First-principles data

Li2CdCl4 (Cmmm) / GLLB-SC / theoretical offset of the lowest direct bandgap above the fundamental bandgap with the GLLB-SC functional 0.02 eV